Computed values

At the DFT (r2SCAN) level, LuY2Ga3O9 in #185 (temperature: 300) shows a lattice thermal conductivity in its best direction at 300 K by the Boltzmann equation in r2SCAN of 15.17 W/(m K), a mean lattice thermal conductivity with one isotope of each element at 300 K by the Boltzmann equation in r2SCAN of 12.23 W/(m K), a share of the heat-carrying phonons' scattering that is by four-phonon collisions at 300 K by the Boltzmann equation in r2SCAN of 3.0 %, a free path beyond which half of the heat is carried at 300 K by the Boltzmann equation in r2SCAN of 115.1 nm, a lattice thermal conductivity along a at 300 K by the Boltzmann equation in r2SCAN of 10.63 W/(m K) and a lattice thermal conductivity along b at 300 K by the Boltzmann equation in r2SCAN of 10.63 W/(m K).
According to DFT (r2SCAN), Er3Ru4Al12 in #194 has a bulk modulus of 134 GPa.
According to DFT (r2SCAN), a (10-11)-oriented BiIn2GaO5 surface in #187 has a surface energy of 1.00 J/m2.
At the DFT (r2SCAN) level, a (01-15)-oriented CrSi12As6 surface in #148 shows a surface energy of 0.53 J/m2.